First-principles data

- CaCuO2 (P4/mmm, No. 123), ε_biax = -1.6% in the (110) plane: hybrid DFT (HSE06) calculated bandgap 0.00 eV [expt.: unstrained CaCuO2 (P4/mmm): band gap = 1.5 eV]
- ordered PbS0.4Te0.6 (C2/m, No. 12): DFT-PBEsol (remark: doubtful: it relaxed to a cell whose proportions differ from the given one's by over 8%) electron effective mass m* 0.12 m_0